First-principles data

zinc-blende AlAs (F-43m), Cr on Al's site, charge -1, 4 unpaired electrons, no free-carrier scattering, 1e20 defects/cm³ by HSE06 (partly with r²SCAN force constants) + T-matrix and Boltzmann transport (remark: the same calculation in r2SCAN missed its lab check on dopants that give free carriers; the defect's scattering is probably a little low; leaves out scattering by the defect's spin or reorientation; from a small supercell, whose images affect the defect strongly; the force constants are rough) → lattice thermal conductivity suppression (1 − κL/κL,0) at 300 K 77 %, 1/κ_defective − 1/κ_pristine at 300 K 34 m K/kW
an O vacancy near the interface of Al2SiO5 on GaN(0001), 2.4 Å into the amorphous Al2SiO5 from interface 1, the Ga face, (0001), of GaN against Al2SiO5, total charge 0, reaction: Si-Si + H2 → Si-H + H-Si by RPBE (remark: one path at one site in one model; the reactants have a lower arrangement; not checked against measurements) → EIS relative to neutral site + H2(g) 1.55 eV
As_Ga near the Al2O3/As-terminated GaAs(001) interface, distance 5.2 Å into GaAs from interface 2, As-terminated (001) lower face of GaAs meeting Al2O3, site coordinated by 4 As by hybrid DFT (HSE06) (remark: one site in one model; this method missed its lab check) → isotropic hyperfine coupling constant A_iso of the 75As nucleus with the most spin density, charge state +1 137.1 MHz
zinc-blende SiGe (F-43m), Zn on Si's site, an ordered alloy, charge 0, spin 1, about C3v symmetry, nucleus: Si with 4 Ge at 2.39 to 2.41 Å, 4.68 Å from the atom with the most spin, mean of 3 alike by PBEsol on HSE06 geometries (remark: probably depends on the cell's size) → net spin within the atom's Voronoi cell 0.016 electrons
one F atom replacing one O atom in amorphous In-Ga-Zn oxide (In:Ga:Zn atomic ratio 1:3:6), fourfold O site in the pristine host, with Ga at 1.87 Å and Zn at 1.97, 2.05 and 2.05 Å by HSE06 (relaxed in HSE06) (remark: a learned potential made the glass; not checked against measurements; one site in one model; includes a lasting rearrangement of the glass) → Fermi level, counted upwards from the conduction band minimum, at which the ion takes two electrons and parts into a neutral O vacancy and a distant ion (charge +1) 0.46 eV
zincite (zinc oxide), rhodium atom occupying a zinc lattice site (Rh_Zn), charge +2, spin 1/2, about Cs symmetry, nucleus: Zn with 4 O at 1.94 to 2.06 Å, 3.42 Å from the atom with the most spin, mean of 2 alike by DD-PBE0 on HSE06 geometries → quadrupole coupling constant of ⁶⁷Zn 22.0 MHz, net spin within the atom's Voronoi cell 0.004 electrons
niobium disilicide (No. 180), isolated [10-10] nanowire with a diameter of 0.58 nm, made, 15 atoms per unit cell, composition Nb5Si10, T = 300 K, transport along the wire axis by PBEsol on rescaled r²SCAN geometries (remark: not checked against measurements; partly reconstructed from the ideal cut) → ballistic conductance 0.987 G₀, area-normalized ballistic conductance 0.292 ×10¹⁵ S/m², ballistic conductance per unit area normalised by its bulk value 0.838, electrical conductivity normalized to the bulk value for the same constant relaxation time 0.366
Ga atom inserted into amorphous Hf41Si11N48, relaxed from the largest voids, site-averaged by DFT (r2SCAN) (remark: a learned potential made the glass) → Bader charge of Ga at rest 0.00 e, Ga Bader volume at the local minimum 18.4 Å3, magnetic moment of Ga at rest 0 μ_B, separation of the gallium atom from its closest neighbor in the relaxed state 2.02 Å
amorphous multicomponent oxide with In, Ga and Zn cations in a mole ratio of 1:1:2, O atom (bonded to 2 In and 2 Zn; 3.10 Å from the defect) at an O vacancy holding one H (charge -1; as H on metal; the missing O was bonded to 2 In and 2 Zn; nearest metals Zn at 1.9 Å, In at 2.1 Å, Zn at 2.7 Å, In at 3.0 Å and Ga at 3.2 Å) by HSE06 on r²SCAN geometries (remark: such values missed their lab check; a learned potential made the glass; metals trap two of the electrons, and in HSE06 such forms are almost never as stable as charge +1; the sign means little, as η is near 1) → ¹⁷O quadrupole coupling C_Q (eQV_zz/h) 1.87 MHz
amorphous InGaZnO4 with 6.9 OH per nm², C atom (bonded to 2 H, N and C; C-N 1.45 Å, C-C 1.53 Å; one of 2 alike) of intact adsorbed SiH2(NEt2)2, coverage 0.43 per nm² by r²SCAN ΔSCF on r²SCAN+rVV10 geometries (remark: its lab check passed, but had no case like this; one small patch, and a learned potential made the glass; the surface is metastable, as it has a lower form; at best metastable, as a reacted form is lower; a bond of the surface opens) → C 1s core ionization energy (relative to the vacuum level of the surface with no adsorbate, calibrated using one experimental peak) 290.22 eV
HfZrO4 (Pc), interstitial N, net spin 1 μB at charge +2 and 0 μB at charge +1, in a metastable form at charge +1 by DFT (r2SCAN) (remark: such barriers missed their lab check, and real ones can be far lower) → Eb,n (classical, CC diagram, q = +2 before capture) 0.80 eV
amorphous HfO2 film on amorphous Al2O3, O vacancy (charge 0; 0.1 Å into the amorphous Al2O3 from the interface; nearest its centre are Al at 1.4 Å, Hf at 2.1 Å and Al at 2.1 Å) in a stack by PBEsol on HSE06 geometries (remark: atoms' shifts narrowly missed their lab check; one small model of the interface; a lower structure may be missing) → initial-state O 1s core-level shift (CLS) in binding energy due to the defect for a single atom at 2.8 Å from its centre (lower in value of 2 inequivalent sites there) -0.06 eV, change in O 1s binding energy on introducing the defect (initial-state model, single atom, higher in value of 2 kinds of site 2.8 Å from the defect centre) 0.16 eV, initial-state O 1s core-level shift (CLS) in binding energy due to the defect for a single atom at 2.9 Å from its centre (lower in value of 2 inequivalent sites there) -0.09 eV, change in O 1s binding energy on introducing the defect (initial-state model, single atom, higher in value of 2 kinds of site 2.9 Å from the defect centre) 0.05 eV, defect-induced O 1s BE shift in the initial-state approximation (one atom, 3.0 Å from the defect center) 0.00 eV, defect-induced Al 2p BE shift in the initial-state approximation (one atom, 3.1 Å from the defect center) 0.04 eV
α-Ga2O3 (R-3c), interstitial Ni, charge +2, 2 unpaired electrons, no free-carrier scattering, 1e20 defects/cm³ by r²SCAN + T-matrix and Boltzmann transport (remark: this method missed its lab check on dopants that give free carriers; the defect's scattering is probably a little low; leaves out scattering by the defect's spin or reorientation) → mean defect-induced phonon scattering rate at 1.5 THz 4.0 ns⁻¹, mean defect-induced phonon scattering rate at 2 THz 14 ns⁻¹, mean defect-induced phonon scattering rate at 3 THz 110 ns⁻¹, mean defect-induced phonon scattering rate at 4 THz 150 ns⁻¹, mean defect-induced phonon scattering rate at 6 THz 130 ns⁻¹, mean defect-induced phonon scattering rate at 8 THz 170 ns⁻¹
theta-alumina, hydrogen interstitial defect next to a hydrogen interstitial defect (H_i–H_i), charge +1, spin 1/2, about C1 symmetry, nucleus: O with 1 H at 1.55 Å and 3 Al at 1.78 to 1.93 Å, 1.55 Å from the atom with the most spin by r²SCAN on HSE06 geometries (remark: this charge is never the stable one; in a test radical the isotropic part was over 25% off the all-electron value) → isotropic ¹⁷O hyperfine constant A_iso -135 MHz, ¹⁷O dipolar hyperfine coupling T (A∥ = a_iso + 2T) -30.6 MHz
SiH3SiHSiH3 adsorbed on Ni/Si-terminated NiSi(111) precovered with 1.9 acac per nm², 1.54 nm² cell, acac: acetylacetonate by r²SCAN+rVV10//rev-vdW-DF2 (remark: the same calculation in rev-vdW-DF2 missed its lab check on clean surfaces; the clean surface's cell may differ in width) → shift in adsorption energy vs. the clean surface (positive if weaker) 0.16 eV
restructured amorphous Si3N4 surface with F and NH, at a HF coverage of 0.9 nm⁻², cell area 1.16 nm² by RPBE//r²SCAN+rVV10 (remark: a rebuilt layer, which a real surface needn't reach; one patch of a glass that a learned potential made) → E_vac(modified) − E_vac(unmodified), each relative to the potential deep in the slab -0.13 eV